Computed values

bare MgO(100) surface, surface O atom (bonded to 5 Mg, and to Si of the adsorbate; 0.2 Å above the adsorbate-free surface's top heavy atom) beside intact adsorbed SiH3(NiPr2), adsorbed at a surface density of 0.71 × 10¹⁴ per cm² / r2SCAN+rVV10 / smallest bond length d(O–Mg) 2.18 angstrom / O-Mg bond length (max) 2.30 angstrom / r(O_surf–Si_ads) 1.73 angstrom